Computed values

Compound; Symmetry; Case; Functional; Result
tetragonal barium zinc gallium germanide (BaZn2GaGe); I-4m2, #119; at the lattice parameters of BaAu2GaGe; LDA (VWN); density of states within about 0.2 eV of the Fermi level 0.432 states/eV per atom
rhombohedral In4AlAs3Sb2; R3m, #160; -; DFT (PBEsol); "density of states within about 0.2 eV of the Fermi level 0.040 states/eV per atom; shear modulus (Hill average) 24.23 GPa; Young's modulus (Hill average) 62.79 GPa; elastic constant C11 86.54 GPa; elastic constant C12 35.26 GPa; elastic constant C13 30.09 GPa"
tetragonal PdFeOTe; P4/nmm, #129; under uniaxial strain of -1% in the [110] direction; PBEsol+SOC; "density of states within about 0.2 eV of the Fermi level 0.792 states/eV per atom; largest spin moment on one atom 2.802 μB; largest orbital moment on one atom, in size 0.076 μB"
tetragonal palladium nickel silicide (PdNi3Si2); P4mm, #99; -; DFT (LDA); density of states within about 0.2 eV of the Fermi level 0.149 states/eV per atom
monoclinic Cu2ZnGeSeSTe2; Cm, #8; at the lattice parameters of Cu2ZnSiSeSTe2; r2SCAN+D3(BJ)-ATM; density of states within about 0.2 eV of the Fermi level 0.050 states/eV per atom
Ti4SbN2S; P-6m2; -; optB88-vdW; density of states within about 0.2 eV of the Fermi level 0.523 states/eV per atom
rhombohedral VSn2S3Se3; R3, #146; ε_biax = +1.2% in the (0001) plane; r2SCAN+D3(BJ); "density of states within about 0.2 eV of the Fermi level 0.282 states/eV per atom; energy relative to the unstrained cell 2.919 meV/atom; mean in-plane stress, positive in tension 1.672 GPa"
tetragonal Ni-Au compound NiAu3; I4/mmm, #139; -; DFT (r2SCAN); "density of states within about 0.2 eV of the Fermi level 0.552 states/eV per atom; Drude plasma energy (mean over directions) 6.131 eV; Drude plasma energy (in the basal plane) 6.101 eV; Drude plasma energy (along c) 6.189 eV; resistivity times mean free path, ρλ (mean over directions) 9.252 10⁻¹⁶ Ω m²; resistivity times mean free path, ρλ (in the basal plane) 9.391 10⁻¹⁶ Ω m²"
rhombohedral lanthanum cobalt germanide (La2CoGe); R3m, #160; -; DFT (PBEsol); "density of states within about 0.2 eV of the Fermi level 1.010 states/eV per atom; mean Fermi velocity 2.023 10⁵ m/s"
tetragonal Hf-Cu-Al compound HfCu5Al4; P4/mmm, #123; -; DFT (PBEsol); "density of states within about 0.2 eV of the Fermi level 0.366 states/eV per atom; elastic constant C11 133.6 GPa; elastic constant C12 144.8 GPa; elastic constant C13 114.8 GPa; elastic constant C33 186.0 GPa; elastic constant C44 95.79 GPa"
tetragonal Hg-Zn-Pb-Bi compound HgZnPb2Bi4; I-4, #82; -; PBEsol+D3(BJ); density of states within about 0.2 eV of the Fermi level 0.246 states/eV per atom
cubic radium yttrium molybdenum oxide (Ra2YMoO6); Fm-3m, #225; +1.5% biaxial strain in (001), no Poisson relaxation; hybrid DFT (HSE06); "density of states within about 0.2 eV of the Fermi level 0.340 states/eV per atom; energy relative to the unstrained cell 7.291 meV/atom; mean in-plane stress, positive in tension 4.894 GPa"